Calculated properties

Task: estimate the WC result for PtCr$_2$WC in P4/mmm, no. 123 (using the WCr$_2$PtN cell parameters).
Answer: density of states within about 0.4 eV of the Fermi level 0.865 states/eV per atom and largest spin moment on one atom 1.367 μB

Q: What does TM give for PdFe$_3$Ir$_3$ in Cmcm, no. 63?
A: The density of states within about 0.4 eV of the Fermi level is 1.012 states/eV per atom and the largest spin moment on one atom is 2.793 μB.

Q: What does PBEsol give for V7Ga2O6 in C2/m (on the lattice of Ti7Ga2O6) (remark: doubtful)?
A: The density of states within about 0.4 eV of the Fermi level is 0.793 states/eV per atom.

Q: What does PBEsol give for HfTi2N3 in P21/m?
A: The density of states within about 0.4 eV of the Fermi level is 0.379 states/eV per atom, the shear modulus (Hill average) is 181.5 GPa, the Young's modulus (Hill average) is 448.4 GPa, the Poisson's ratio (Hill average) is 0.235, the longitudinal speed of sound in a polycrystal is 7.763 km/s and the transverse speed of sound in a polycrystal is 4.567 km/s.

Task: estimate the LDA result for Ge6Si5C5 in Cm (at 4 GPa).
Answer: density of states within about 0.4 eV of the Fermi level 0.224 states/eV per atom

Q: What does PBEsol give for Pt$_6$GeSi$_2$ in Cmmm, no. 65?
A: The density of states within about 0.4 eV of the Fermi level is 0.268 states/eV per atom and the energy relative to the Fmmm order is -3.549 meV/atom.

Task: estimate the TM result for MnGa2BiO8 in Cmmm.
Answer: density of states within about 0.4 eV of the Fermi level 0.234 states/eV per atom, spin polarisation near the Fermi level 78.50 % and largest spin moment on one atom 2.384 μB

Task: estimate the HSE06 result for Ga$_8$Pt$_6$Si in R$\bar{3}$, no. 148.
Answer: density of states within about 0.4 eV of the Fermi level 0.178 states/eV per atom

Q: What does PBEsol give for CaLaLiIn in F-43m?
A: The density of states within about 0.4 eV of the Fermi level is 0.723 states/eV per atom.

Q: What does rev-vdW-DF2 give for AlZnRhIr in F$\bar{4}$3m, no. 216 (remark: doubtful)?
A: The density of states within about 0.4 eV of the Fermi level is 0.313 states/eV per atom.

Q: What does PBEsol give for NiPtZr$_2$Si$_4$ in Cmc2$_1$, no. 36 (+0.75% (001) biaxial strain)?
A: The density of states within about 0.4 eV of the Fermi level is 0.490 states/eV per atom, the energy relative to the unstrained cell is 1.355 meV/atom and the mean in-plane stress, positive in tension is 1.787 GPa.

Task: estimate the r²SCAN result for ZnCo$_6$Mn$_5$ in Cmmm, no. 65.
Answer: density of states within about 0.4 eV of the Fermi level 0.830 states/eV per atom, spin polarisation near the Fermi level 34.87 % and largest spin moment on one atom 3.059 μB

Task: estimate the r²SCAN result for Al$_3$NiY in Pnma, no. 62 (+1.5% [010] uniaxial strain, lateral dimensions fixed).
Answer: density of states within about 0.4 eV of the Fermi level 0.420 states/eV per atom, energy relative to the unstrained cell 2.362 meV/atom and uniaxial stress, positive in tension 2.873 GPa

Task: estimate the r²SCAN+SOC result for RhTa in Pmma, no. 51.
Answer: density of states within about 0.4 eV of the Fermi level 0.781 states/eV per atom

Q: What does SOGGA give for GaNi$_2$Mg in P4$_2$/mmc, no. 131?
A: The density of states within about 0.4 eV of the Fermi level is 0.532 states/eV per atom.

Q: What does LDA give for Al$_2$GaIn$_5$N$_4$Sb$_4$ in Pm, no. 6?
A: The density of states within about 0.4 eV of the Fermi level is 0.244 states/eV per atom.

Q: What does HSE12s give for Co$_3$Mo$_2$Si Laves phase (using the Mn$_2$Co$_3$Si cell parameters)?
A: The density of states within about 0.4 eV of the Fermi level is 0.504 states/eV per atom.

Q: What does LDA give for Sn$_2$GeTeSe$_3$ in P1, no. 1 (ordered, space group P1, 46% unlike pairs)?
A: The density of states within about 0.4 eV of the Fermi level is 0.352 states/eV per atom.

Task: estimate the r²SCAN result for Sn$_3$GaIn$_4$Zr$_8$ in I4/mmm, no. 139 (using the Zr$_8$In$_4$Al$_3$Ga cell parameters).
Answer: density of states within about 0.4 eV of the Fermi level 0.521 states/eV per atom

Task: estimate the WC result for Ga$_4$YLaCa$_2$Si$_4$ in C2/m, no. 12 (using the Ca$_2$LaYAl$_4$Si$_4$ cell parameters).
Answer: density of states within about 0.4 eV of the Fermi level 0.401 states/eV per atom

Q: What does PBEsol give for Mg3WPd12 in P4/mmm (at 12 GPa)?
A: The density of states within about 0.4 eV of the Fermi level is 0.689 states/eV per atom.

Q: What does LDA give for AlGa$_5$N$_2$Sb$_4$ in P3m1, no. 156?
A: The density of states within about 0.4 eV of the Fermi level is 0.152 states/eV per atom.

Q: What does PBEsol give for Pt$_5$Fe in Cmmm, no. 65 (FM state)?
A: The density of states within about 0.4 eV of the Fermi level is 1.005 states/eV per atom, the spin polarisation near the Fermi level is -20.53 % and the largest spin moment on one atom is 3.193 μB.

Q: What does PBEsol give for TaZrMg$_2$N$_4$ in Imma, no. 74 (ordered, space group Imma, 46% unlike pairs)?
A: The density of states within about 0.4 eV of the Fermi level is 0.210 states/eV per atom and the energy relative to the P2/m order is -5.079 meV/atom.